DFT results

Crystal & Symmetry & Case & Functional & Remark & Result \\
\hline
ordered Si₀.₂₅Ge₀.₇₅ & #115 & - & WC & - & bulk modulus 73 GPa \\
SrTiO₃ (strontium titanate) & #38 & - & DFT (PBEsol) & - & lattice constant a 3.893 Å; lattice constant b 5.514 Å; lattice constant c 5.518 Å \\
ordered In₀.₇₅Ga₀.₂₅P & #1 & Ti substitutional on In (Ti_In) (site 3 of 3), substitution level 1/12 & DFT (PBEsol) & doubtful: the moment doesn't fit the electron count, so bands are partly filled on this k-mesh & net spin moment of the cell 0.833 μB; largest spin moment on one atom 0.519 μB \\
P (phosphorus) & #64 & neutral P self-interstitial (Pᵢ), 24-atom cell, μ_i = μ_i(pure element) & PBE+D3(BJ) & - & formation energy 2.2 eV \\